ordered CdSe0.75Te0.25 (Cm) was studied in GW (G0W0@HSE06), where its computed electronic band gap equals 1.58 eV.

1T-platinum disulfide (P-3m1) (+1.5% [1-100]/[0001] shear strain) was studied in HSE06+D3, where its computed electronic band gap equals 1.31 eV. In experiments on unstrained PtS2 (P-3m1), the band gap is 0.95 eV (layer-type structure).